crystal & symmetry & functional & remark & highest zone-center phonon frequency [cm⁻¹] \\
\hline
magnesium mercury cadmium selenide MgHgCd2Se4 & I-42m & r2SCAN+rVV10 & without LO-TO splitting & 289 \\
silver aluminum sulfide AgAl5S8 & F-43m & r2SCAN meta-GGA & without LO-TO splitting & 471 \\
vanadium silicide V5Si3 & I4/mcm & r2SCAN meta-GGA & without LO-TO splitting & 556 \\
Ba5Ga6O14 & Cmc21 & r2SCAN meta-GGA & without LO-TO splitting & 749 \\